Calculations on hexagonal Y2Cu2Te in No. 187 with r²SCAN yield a Cu–Cu nearest-neighbor distance of 2.38 Å, a minimum yttrium–copper bond distance d_min of 3.01 Å and a minimum yttrium–tellurium bond distance d_min of 3.17 Å.

Calculations on cubic Ba2MgPtO6 in No. 225 with r²SCAN yield a modulus of elasticity in shear of 76.2 GPa, a Young's modulus E of 192 GPa, a Poisson ratio of 0.26, a density of 7.40 g/cm³, a modulus of hydrostatic compression of 132 GPa and a universal anisotropy index A^U of 0.08.